At the LAK with a full core hole on r²SCAN geometries level, an O atom (neighbours Ga at 1.77 Å (which has 4 O), Zn at 1.91 Å (4 O), Zn at 1.94 Å (5 O)) in a-InGaZnO$_{4}$ at a low density of 5.53 g/cm³ (defect-free, melt-quenched sample 2, broadened by 1 eV, energy scale aligned to the experimental peak of ZnO) (remark: such values missed their lab check; a learned potential made the glass) shows a X-ray absorption onset E$_{onset}$ at the O K edge (0.25 Mb criterion) of 532.01 eV, a centroid energy of the O K-edge absorption spectrum between 528 and 548 eV of 538.41 eV, an O K-edge NEXAFS peak position (1st of 2) of 535.3 eV and an energy of the 2nd of 2 peaks in the O K-edge XANES of 537.4 eV.

At the r²SCAN with half a core hole level, an O atom (neighbours Ga at 1.84 Å (which has 4 O), Ga at 1.93 Å (5 O), Zn at 2.04 Å (5 O)) in amorphous In-Ga-Zn-O (In:Ga:Zn = 1:3:2) (defect-free, melt-quenched sample 1, broadened by 1 eV, energy scale aligned to the experimental peak of ZnO) (remark: such values missed their lab check; a learned potential made the glass) shows a X-ray absorption onset E$_{onset}$ at the O K edge (0.25 Mb criterion) of 531.94 eV, a centroid energy of the O K-edge absorption spectrum between 528 and 548 eV of 539.23 eV, an O K-edge NEXAFS peak position (1st of 6) of 533.9 eV, an energy of the 2nd of 6 peaks in the O K-edge XANES of 535.8 eV, an O K-edge absorption peak energy (3rd of 6 peaks) of 537.5 eV and an O K-edge XAS peak position (4th of 6 peaks) of 539.6 eV.

According to LAK with a full core hole on r²SCAN geometries, an O atom (neighbours Ga at 1.82 Å (which has 4 O), Zn at 1.89 Å (3 O), In at 2.11 Å (6 O)) in amorphous In-Ga-Zn-O (In:Ga:Zn = 1:1:2) (defect-free, melt-quenched sample 4, broadened by 1 eV, energy scale aligned to the experimental peak of ZnO) (remark: such values missed their lab check; a learned potential made the glass) has a X-ray absorption onset E$_{onset}$ at the O K edge (0.25 Mb criterion) of 531.85 eV, a centroid energy of the O K-edge absorption spectrum between 528 and 548 eV of 538.68 eV, an O K-edge NEXAFS peak position (1st of 3) of 533.3 eV, an energy of the 2nd of 3 peaks in the O K-edge XANES of 537.0 eV and an O K-edge absorption peak energy (3rd of 3 peaks) of 539.2 eV.

According to LAK with a full core hole on r²SCAN geometries, an O atom (neighbours In at 2.07 Å (which has 5 O), In at 2.07 Å (5 O), In at 2.12 Å (5 O); 2.74 Å from the defect) at an O vacancy (charge +2; the missing O was bonded to 1 In, 1 Ga and 1 Zn; nearest metals Zn at 2.4 Å, Ga at 2.7 Å, In at 2.8 Å, Zn at 3.2 Å and Zn at 3.3 Å) in amorphous In-Ga-Zn oxide (In:Ga:Zn = 5:1:6) (1 eV broadening, energy scale calibrated to ZnO's measured peak) (remark: such values missed their lab check; a learned potential made the glass) has a X-ray absorption onset E$_{onset}$ at the O K edge (0.25 Mb criterion) of 531.16 eV, a centroid energy of the O K-edge absorption spectrum between 528 and 548 eV of 538.17 eV, an O K-edge NEXAFS peak position (1st of 3) of 533.0 eV, an energy of the 2nd of 3 peaks in the O K-edge XANES of 538.0 eV and an O K-edge absorption peak energy (3rd of 3 peaks) of 542.8 eV.

According to LAK with a full core hole on r²SCAN geometries, an O atom (neighbours In at 2.10 Å (which has 6 O), In at 2.12 Å (6 O), In at 2.13 Å (6 O)) in amorphous In-Ga-Zn-O (In:Ga:Zn = 4:2:3) (defect-free, melt-quenched sample 1, broadened by 1 eV, energy scale aligned to the experimental peak of ZnO) (remark: such values missed their lab check; a learned potential made the glass) has a X-ray absorption onset E$_{onset}$ at the O K edge (0.25 Mb criterion) of 531.49 eV, a centroid energy of the O K-edge absorption spectrum between 528 and 548 eV of 538.04 eV, an O K-edge NEXAFS peak position (1st of 2) of 533.0 eV and an energy of the 2nd of 2 peaks in the O K-edge XANES of 538.4 eV.

According to r²SCAN with half a core hole, an O atom (neighbours Zn at 2.01 Å (which has 4 O), In at 2.13 Å (5 O), In at 2.15 Å (5 O), Zn at 2.16 Å (4 O); 2.31 Å from the defect) at an O vacancy (charge +2; the missing O was bonded to 2 In, 1 Ga and 1 Zn; nearest metals In at 2.3 Å, In at 2.3 Å, Zn at 2.5 Å, Ga at 2.9 Å and In at 3.3 Å) in amorphous In-Ga-Zn-O (In:Ga:Zn = 5:1:3) (smeared by 1 eV, energy axis anchored to the peak position measured for ZnO) (remark: such values missed their lab check; a learned potential made the glass; the structure isn't a minimum in HSE06; includes a lasting rearrangement of the glass) has a X-ray absorption onset E$_{onset}$ at the O K edge (0.25 Mb criterion) of 530.64 eV, a centroid energy of the O K-edge absorption spectrum between 528 and 548 eV of 538.82 eV, an O K-edge NEXAFS peak position (1st of 3) of 533.7 eV, an energy of the 2nd of 3 peaks in the O K-edge XANES of 538.8 eV and an O K-edge absorption peak energy (3rd of 3 peaks) of 542.0 eV.

At the r²SCAN with half a core hole level, an O atom (of a hydroxyl; neighbours Zn at 1.94 Å (which has 4 O), Zn at 2.11 Å (4 O), In at 2.30 Å (6 O); H at 0.975 Å; 0.98 Å from the defect) at interstitial H (charge +1; as a hydroxyl; nearest metals Zn at 2.3 Å, Zn at 2.5 Å, Zn at 2.5 Å, In at 2.6 Å and In at 2.7 Å) in amorphous In-Ga-Zn-O (In:Ga:Zn = 3:1:2) (smeared by 1 eV, energy axis anchored to the peak position measured for ZnO) (remark: such values missed their lab check; a learned potential made the glass) shows a X-ray absorption onset E$_{onset}$ at the O K edge (0.25 Mb criterion) of 533.91 eV, a centroid energy of the O K-edge absorption spectrum between 528 and 548 eV of 539.87 eV, an O K-edge NEXAFS peak position (1st of 3) of 535.8 eV, an energy of the 2nd of 3 peaks in the O K-edge XANES of 537.7 eV and an O K-edge absorption peak energy (3rd of 3 peaks) of 539.2 eV.

At the r²SCAN with a full core hole level, an O atom (neighbours Zn at 1.96 Å (which has 4 O), Zn at 2.02 Å (4 O), Zn at 2.03 Å (4 O), In at 2.13 Å (5 O)) in amorphous In-Zn oxide (In:Zn = 1:3) (defect-free, quenched sample 1, 1 eV broadening, energy scale calibrated to ZnO's measured peak) (remark: such values missed their lab check; a learned potential made the glass) shows a X-ray absorption onset E$_{onset}$ at the O K edge (0.25 Mb criterion) of 531.62 eV, a centroid energy of the O K-edge absorption spectrum between 528 and 548 eV of 538.73 eV, an O K-edge NEXAFS peak position (1st of 3) of 533.4 eV, an energy of the 2nd of 3 peaks in the O K-edge XANES of 535.9 eV and an O K-edge absorption peak energy (3rd of 3 peaks) of 545.9 eV.

According to LAK with a full core hole on r²SCAN geometries, an O atom (neighbours In at 2.16 Å (which has 6 O), In at 2.17 Å (6 O), In at 2.25 Å (5 O), In at 2.45 Å (6 O)) in amorphous In-Ga-Zn-O (In:Ga:Zn = 4:1:1) (defect-free, melt-quenched sample 3, broadened by 1 eV, energy scale aligned to the experimental peak of ZnO) (remark: such values missed their lab check; a learned potential made the glass) has a X-ray absorption onset E$_{onset}$ at the O K edge (0.25 Mb criterion) of 531.23 eV, a centroid energy of the O K-edge absorption spectrum between 528 and 548 eV of 537.99 eV, an O K-edge NEXAFS peak position (1st of 3) of 533.0 eV, an energy of the 2nd of 3 peaks in the O K-edge XANES of 538.4 eV and an O K-edge absorption peak energy (3rd of 3 peaks) of 544.8 eV.

At the r²SCAN with half a core hole level, an O atom (neighbours Ga at 1.84 Å (which has 4 O), Ga at 1.90 Å (5 O), Zn at 1.96 Å (5 O)) in amorphous In-Ga-Zn-O (In:Ga:Zn = 2:1:2) (defect-free, melt-quenched sample 3, broadened by 1 eV, energy scale aligned to the experimental peak of ZnO) (remark: such values missed their lab check; a learned potential made the glass) shows a X-ray absorption onset E$_{onset}$ at the O K edge (0.25 Mb criterion) of 532.83 eV, a centroid energy of the O K-edge absorption spectrum between 528 and 548 eV of 539.25 eV, an O K-edge NEXAFS peak position (1st of 3) of 534.8 eV, an energy of the 2nd of 3 peaks in the O K-edge XANES of 540.0 eV and an O K-edge absorption peak energy (3rd of 3 peaks) of 545.4 eV.